Calculated properties

Q: What does a learned potential, quasi-harmonic to first order, on a structure that the potential relaxed and DFT didn't give for Sr6Mg23Bi (#225)?
A: The αL (directional avg., 300 K, ML potential) is 21.1 ×10⁻⁶ K⁻¹, the average Grüneisen parameter at 300 K from a machine-learning potential is 1.29, the constant-volume temperature derivative of pressure at 300 K from a machine-learned force field is 1.82 MPa/K, the linear thermal expansion coefficient along the a axis at 300 K from a machine-learning potential is 21.1 ×10⁻⁶ K⁻¹, the αb (300 K, MLIP) is 21.1 ×10⁻⁶ K⁻¹ and the linear thermal expansion coefficient αc at 300 K calculated with a machine learning interatomic potential is 21.1 ×10⁻⁶ K⁻¹.

Q: What does a learned potential, quasi-harmonic to first order, on a structure that the potential relaxed and DFT didn't give for ZrReCo (#74)?
A: The αL (directional avg., 300 K, ML potential) is 6.7 ×10⁻⁶ K⁻¹, the average linear CTE (300–1000 K, MLIP) is 7.0 ×10⁻⁶ K⁻¹, the average Grüneisen parameter at 300 K from a machine-learning potential is 1.60, the constant-volume temperature derivative of pressure at 300 K from a machine-learned force field is 4.03 MPa/K, the linear thermal expansion coefficient along the a axis at 300 K from a machine-learning potential is 9.3 ×10⁻⁶ K⁻¹ and the αb (300 K, MLIP) is 7.9 ×10⁻⁶ K⁻¹.